formula  space group  system  method  remark  result
CuAu-I-type PtMn  -  Cr(Pt), 1 out of 16  HSEsol  -  density of states within about 0.4 eV of the Fermi level 0.284 states/eV per atom; spin polarisation near the Fermi level 3.23 %; net spin moment of the cell 4.393 μB; largest spin moment on one atom 4.239 μB
trigonal CaPtP  No. 164  -  GGA-PBEsol  doubtful  density of states within about 0.4 eV of the Fermi level 0.510 states/eV per atom
orthorhombic Hf2TiNi4Ge4  No. 71  neutral Ti(Ni), supercell size: 33 atoms  HSEsol  -  density of states within about 0.4 eV of the Fermi level 0.357 states/eV per atom
triclinic Sn3Si4C3  No. 1  -  r2SCAN+D3(BJ)-ATM  -  density of states within about 0.4 eV of the Fermi level 0.176 states/eV per atom
monoclinic Li2CuRhO4  No. 10  Al(Cu), 1 out of 4  r2SCAN-L  -  density of states within about 0.4 eV of the Fermi level 0.349 states/eV per atom; spin polarisation near the Fermi level -16.69 %; net spin moment of the cell 3.477 μB; largest spin moment on one atom 0.526 μB
trigonal RhGe4  No. 152  -  GGA-PBEsol  -  density of states within about 0.4 eV of the Fermi level 0.277 states/eV per atom
Hf2C  Fd-3m  -  BLYP  -  density of states within about 0.4 eV of the Fermi level 0.405 states/eV per atom
monoclinic Y4AsP2  No. 11  -  rev-vdW-DF2  -  density of states within about 0.4 eV of the Fermi level 0.589 states/eV per atom
orthorhombic V5W3  No. 65  -  HSE  -  density of states within about 0.4 eV of the Fermi level 0.841 states/eV per atom; shear modulus (Hill average) 66.40 GPa; Young's modulus (Hill average) 183.0 GPa; Poisson's ratio (Hill average) 0.378; longitudinal speed of sound in a polycrystal 5.341 km/s; transverse speed of sound in a polycrystal 2.366 km/s
tetragonal Ba3MgAg2  No. 123  Cu(Ag), 1 out of 8  HSE  -  density of states within about 0.4 eV of the Fermi level 0.803 states/eV per atom
hexagonal YCuAl  No. 189  neutral V(Cu) (next to 3 Al and 6 Y), supercell size: 27 atoms  vdW-DF2  -  density of states within about 0.4 eV of the Fermi level 0.622 states/eV per atom
rhombohedral Mn4Co8Ga3Al  No. 166  -  GGA-PBEsol  -  density of states within about 0.4 eV of the Fermi level 0.685 states/eV per atom; spin polarisation near the Fermi level 62.51 %; largest spin moment on one atom 2.644 μB
hexagonal Nb2PtGa3  No. 194  neutral V(Nb), supercell size: 36 atoms  AM05  -  density of states within about 0.4 eV of the Fermi level 0.448 states/eV per atom
monoclinic Hf2ZrNbS8  No. 6  -  HSE06+D3(BJ)  -  density of states within about 0.4 eV of the Fermi level 0.232 states/eV per atom
Pt2S2SeTe  P2/m  neutral S-on-Se antisite, 24-atom cell  HSE03  -  density of states within about 0.4 eV of the Fermi level 0.112 states/eV per atom
monoclinic Pt2Se3Te  No. 10  -  r²SCAN  -  density of states within about 0.4 eV of the Fermi level 0.279 states/eV per atom
trigonal Si3C  No. 164  -  GGA-PBEsol  -  density of states within about 0.4 eV of the Fermi level 0.216 states/eV per atom
tetragonal Zr2TiIn  No. 123  -  HSE  -  density of states within about 0.4 eV of the Fermi level 0.801 states/eV per atom
tetragonal Ca2Pd4Ge3Si  No. 115  neutral Si(i), supercell size: 30 atoms  GGA-PBEsol  -  density of states within about 0.4 eV of the Fermi level 0.453 states/eV per atom
orthorhombic ScZnGaAl  No. 47  neutral C(i), supercell size: 32 atoms  HSE  -  density of states within about 0.4 eV of the Fermi level 0.249 states/eV per atom
trigonal Ge9Si2C  No. 156  -  r²SCAN  -  density of states within about 0.4 eV of the Fermi level 0.075 states/eV per atom
orthorhombic LaVO3  No. 62  Ce(V), 1 out of 8  r²SCAN  not the ground state  density of states within about 0.4 eV of the Fermi level 0.263 states/eV per atom; spin polarisation near the Fermi level 99.81 %; net spin moment of the cell 15 μB; largest spin moment on one atom 1.747 μB
trigonal Ti3Ta3C4Si2  No. 164  neutral Ti(Ta) (3-fold site), supercell size: 48 atoms  r²SCAN  -  density of states within about 0.4 eV of the Fermi level 0.316 states/eV per atom
tetragonal RuCoNiAl  No. 119  neutral Ni(Ru), supercell size: 32 atoms  r²SCAN  -  density of states within about 0.4 eV of the Fermi level 0.693 states/eV per atom; spin polarisation near the Fermi level -37.61 %; net spin moment of the cell 28.12 μB; largest spin moment on one atom 1.977 μB